DFT results

single In adatom on monolayer h-BN by DFT-PBEsol (remark: the same calculation in r2SCAN+rVV10 missed its lab check on metal adatoms) => adatom adsorption energy E_ads (gas-phase atom as zero, negative if bound) -0.219 eV
single V adatom on 1L-MoTe2 by r2SCAN+rVV10 (remark: this method missed its lab check on metal adatoms; the program warned about an electronic state) => adatom adsorption energy E_ads (gas-phase atom as zero, negative if bound) -1.839 eV
single Al adatom on the Ta(100) surface by r2SCAN+rVV10 (remark: this method missed its lab check on metal adatoms) => adatom adsorption energy E_ads (gas-phase atom as zero, negative if bound) -4.537 eV
single In adatom on the Au(100) surface by RPBE (remark: the same calculation in r2SCAN+rVV10 missed its lab check on metal adatoms) => adatom adsorption energy E_ads (gas-phase atom as zero, negative if bound) -2.619 eV
single adatom of Co on Al(111) with one quarter of its top-layer sites taken by Ag by RPBE (remark: the same calculation in r2SCAN+rVV10 missed its lab check on metal adatoms; the adatom is metastable, as it's lower once it enters or rearranges the surface; functionals disagree on its spin; the added element's arrangement is assumed) => adatom adsorption energy E_ads (gas-phase atom as zero, negative if bound) -3.051 eV
single hafnium adatom on a bare TaC(100) surface by rev-vdW-DF2 (remark: the same calculation in r2SCAN+rVV10 missed its lab check on metal adatoms) => adatom adsorption energy E_ads (gas-phase atom as zero, negative if bound) -4.687 eV
single O adatom on the Os(0001) surface by DFT-PBEsol (remark: not checked against measurements) => adatom adsorption energy E_ads (gas-phase atom as zero, negative if bound) -6.307 eV
a single Ag adatom on Zn(0001) by DFT-PBEsol (remark: the same calculation in r2SCAN+rVV10 missed its lab check on metal adatoms) => adatom adsorption energy E_ads (gas-phase atom as zero, negative if bound) -1.796 eV
single silicon adatom on a bare MgO(100) surface by HSE06+D3(BJ)//r2SCAN+rVV10 (remark: not checked against measurements) => adatom adsorption energy E_ads (gas-phase atom as zero, negative if bound) -2.310 eV
a single Co adatom on one layer of pseudomorphic Pd on Cu(111) by RPBE (remark: the same calculation in r2SCAN+rVV10 missed its lab check on metal adatoms; the adatom is metastable, as it's lower once it enters or rearranges the surface; the adatom is partly embedded, or the surface buckles under it; the added element's arrangement is assumed) => adatom adsorption energy E_ads (gas-phase atom as zero, negative if bound) -2.467 eV
single germanium adatom on a bare RuAl(110) surface by r2SCAN+rVV10 (remark: not checked against measurements; the slab's magnetism may be an artefact) => adatom adsorption energy E_ads (gas-phase atom as zero, negative if bound) -5.280 eV
a single W adatom on Ag(110) by RPBE (remark: the same calculation in r2SCAN+rVV10 missed its lab check on metal adatoms; the adatom is metastable, as it's lower once it enters or rearranges the surface) => adatom adsorption energy E_ads (gas-phase atom as zero, negative if bound) -2.522 eV
single silver adatom on a bare RuO2(110) surface by rev-vdW-DF2 (remark: the same calculation in r2SCAN+rVV10 missed its lab check on metal adatoms) => adatom adsorption energy E_ads (gas-phase atom as zero, negative if bound) -1.627 eV
single Re adatom on the Ti(0001) surface by RPBE (remark: the same calculation in r2SCAN+rVV10 missed its lab check on metal adatoms) => adatom adsorption energy E_ads (gas-phase atom as zero, negative if bound) -5.890 eV
a single Ni adatom on monolayer MoSe2 by rev-vdW-DF2 (remark: the same calculation in r2SCAN+rVV10 missed its lab check on metal adatoms; the program warned about an electronic state) => adatom adsorption energy E_ads (gas-phase atom as zero, negative if bound) -3.010 eV
single Ag adatom on the Rh(110) surface by RPBE (remark: the same calculation in r2SCAN+rVV10 missed its lab check on metal adatoms) => adatom adsorption energy E_ads (gas-phase atom as zero, negative if bound) -2.309 eV
single S adatom on bare Ti-terminated TiN(111) by rev-vdW-DF2 (remark: not checked against measurements; the program warned about an electronic state) => adatom adsorption energy E_ads (gas-phase atom as zero, negative if bound) -6.902 eV
a single W adatom on graphene under 3% of biaxial tension by rev-vdW-DF2 (remark: the same calculation in r2SCAN+rVV10 missed its lab check on metal adatoms; functionals disagree on its spin) => adatom adsorption energy E_ads (gas-phase atom as zero, negative if bound) -1.181 eV
a single V adatom on Pd(100) by RPBE (remark: the same calculation in r2SCAN+rVV10 missed its lab check on metal adatoms; the adatom is metastable, as it's lower once it enters or rearranges the surface; the program warned about an electronic state; the slab's magnetism may be an artefact) => adatom adsorption energy E_ads (gas-phase atom as zero, negative if bound) -5.095 eV
a single Si adatom on Mo(100) by DFT-PBEsol (remark: not checked against measurements) => adatom adsorption energy E_ads (gas-phase atom as zero, negative if bound) -7.209 eV
single Pt adatom on the Ir(100) surface by RPBE (remark: the same calculation in r2SCAN+rVV10 missed its lab check on metal adatoms) => adatom adsorption energy E_ads (gas-phase atom as zero, negative if bound) -5.091 eV
a single Cl adatom on Zr(0001) by r2SCAN+rVV10 (remark: not checked against measurements; the slab's magnetism may be an artefact) => adatom adsorption energy E_ads (gas-phase atom as zero, negative if bound) -5.340 eV
single adatom of W on Ru(0001) with one quarter of its top-layer sites taken by Cr by r2SCAN+rVV10 (remark: this method missed its lab check on metal adatoms; the added element's arrangement is assumed) => adatom adsorption energy E_ads (gas-phase atom as zero, negative if bound) -6.980 eV
one platinum atom adsorbed on a 1T-phase HfSe2 monolayer by DFT-PBEsol (remark: the same calculation in r2SCAN+rVV10 missed its lab check on metal adatoms) => adatom adsorption energy E_ads (gas-phase atom as zero, negative if bound) -5.397 eV
one Rh adatom on H/Si(100)-(2×1) with H–Si–Si–H dimers by DFT-PBEsol (remark: the same calculation in r2SCAN+rVV10 missed its lab check on metal adatoms; the adatom is metastable, as it's lower once it enters or rearranges the surface; it lies within the top layers, so is no ordinary adatom) => adatom adsorption energy E_ads (gas-phase atom as zero, negative if bound) -5.734 eV
one phosphorus atom adsorbed on a 1T-phase SnS2 monolayer by rev-vdW-DF2 (remark: not checked against measurements) => adatom adsorption energy E_ads (gas-phase atom as zero, negative if bound) -1.969 eV
a single In adatom on monolayer 1T-ZrS2 by DFT-PBEsol (remark: the same calculation in r2SCAN+rVV10 missed its lab check on metal adatoms) => adatom adsorption energy E_ads (gas-phase atom as zero, negative if bound) -2.722 eV
a single In adatom on bare monoclinic ZrO2(-111) by r2SCAN+rVV10 (remark: this method missed its lab check on metal adatoms) => adatom adsorption energy E_ads (gas-phase atom as zero, negative if bound) -1.572 eV
single Re adatom on the W(100) surface by DFT-PBEsol (remark: the same calculation in r2SCAN+rVV10 missed its lab check on metal adatoms) => adatom adsorption energy E_ads (gas-phase atom as zero, negative if bound) -8.503 eV
Zn/α-Al2O3(0001) (single adatom, clean surface) by rev-vdW-DF2 (remark: the same calculation in r2SCAN+rVV10 missed its lab check on metal adatoms) => adatom adsorption energy E_ads (gas-phase atom as zero, negative if bound) -0.314 eV
single Co adatom on Pt(111) with both in-plane lattice constants reduced by 3% by RPBE (remark: the same calculation in r2SCAN+rVV10 missed its lab check on metal adatoms) => adatom adsorption energy E_ads (gas-phase atom as zero, negative if bound) -3.294 eV
a single Ag adatom on Ge(100)-(2×1), with one H on each dimer atom by rev-vdW-DF2 (remark: the same calculation in r2SCAN+rVV10 missed its lab check on metal adatoms; it lies within the top layers, so is no ordinary adatom) => adatom adsorption energy E_ads (gas-phase atom as zero, negative if bound) -1.086 eV